First-principles data

r2SCAN meta-GGA predicts that K₂Pd(SO₄)₂ (P1̄) (T = 300 K) has a four-phonon share of heat-carrying phonon scattering in per cent of 12 and a percentage contribution of tunneling to thermal conductivity of 15.

r2SCAN meta-GGA predicts that La(H₂PO₂)₃ (P1̄) (T = 300 K) has a four-phonon share of heat-carrying phonon scattering in per cent of 8 and a percentage contribution of tunneling to thermal conductivity of 15.

r2SCAN meta-GGA predicts that CsPt(SO₄)₂ (P1̄) (T = 300 K) has a four-phonon share of heat-carrying phonon scattering in per cent of 12 and a percentage contribution of tunneling to thermal conductivity of 9.

r2SCAN meta-GGA gives KYBeF₆ (P2₁/m) (T = 300 K) a four-phonon share of heat-carrying phonon scattering in per cent of 21 and a percentage contribution of tunneling to thermal conductivity of 35.